| Crystal | Case | Method | Remark | Result |
|---|---|---|---|---|
| adsorbed Rh(CH3C(O)CC(CH3)O) on RhAl(110) with mixed Al/Rh termination | - | RPBE//rev-vdW-DF2 | the same calculation in rev-vdW-DF2 missed its lab check | formation energy (against Rh(s), CH4(g), H2O(g) and H2(g)) 7.26 eV |
| N on O's site in amorphous In-Ga-Zn oxide (In:Ga:Zn = 3:1:1) | at an O site originally bonded to Ga at 1.83 Å, In at 2.07 Å, In at 2.20 Å, Fermi level at the conduction band minimum, against ½N2 and ½O2 | DFT-HSE06 | a learned potential made the glass; not checked against measurements, and a related check on crystals missed; a single hole may be bound too weakly; one site in one model | formation energy (charge 0) 4.47 eV |
| Ni(CH3NC(CH3)NCH2)(Me-amd) adsorbed on Ni/Si-terminated NiSi(111) | Me-amd: N,N'-dimethylacetamidinate | rev-vdW-DF2 | this method missed its lab check | formation energy (against Ni(s), CH4(g), NH3(g) and H2(g)) 5.15 eV |
| NH2 adsorbed on the Si-terminated (112) surface of tetragonal WSi2 | - | RPBE//rev-vdW-DF2 | the same calculation in rev-vdW-DF2 missed its lab check | formation energy (against NH3(g) and H2(g)) -0.77 eV |
| O2 molecule at an interstitial site in amorphous InGaZnO with an In:Ga:Zn ratio of 1:3:6 | site: beside a void, form at q = 0: triplet O2, metal bonds: none on either O, EC − EF = 0 eV, reference: O2(g) | DD-PBE0 | a learned potential made the glass; not checked against measurements, and a related check on crystals missed; without dispersion; one site in one model; includes a lasting rearrangement of the glass | formation energy (charge -1) -0.35 eV; formation energy (charge -2) -1.53 eV |
| CHNC adsorbed on Ir(111) | - | rev-vdW-DF2 | this method missed its lab check | formation energy (against CH4(g), NH3(g) and H2(g)) 3.43 eV |
| interstitial Cl in amorphous In-Ga-Zn oxide (In:Ga:Zn = 4:2:3) | at a site where it rests at charge -1 as a chloride ion, with Cl bonded to Zn at 2.39 Å, In at 2.78 Å, In at 2.82 Å, Fermi level at the conduction band minimum, against ½Cl2 | HSE06 (relaxed in HSE06) | a learned potential made the glass; not checked against measurements; one site in one model | formation energy (charge -1) -1.33 eV |
| CCHCH2O adsorbed on the Co (0001) facet | - | r²SCAN+rVV10//rev-vdW-DF2 | the same calculation in rev-vdW-DF2 missed its lab check | formation energy (against CH4(g), H2O(g) and H2(g)) 3.61 eV |